Computed values

| formula | system | functional | remark | segregation energy from an interstitial site in bulk Al (negative if bound) (most stable site) [eV] |
|---|---|---|---|---|
| O at the Al/TiN coincidence phase boundary with (111) planes facing each other and Ti-terminated TiN | solute coverage 1 atom per 0.90 nm², 13:12 coincidence cell, 16.1° rotation, TiN strained -1.7% and -1.7% | DFT-r2SCAN | not checked against measurements; an idealized interface, with no sites tried inside the TiN | -0.26 |